According to vdW-DF2, TcN (Pm-3m) has a formation enthalpy of -0.20 eV/atom.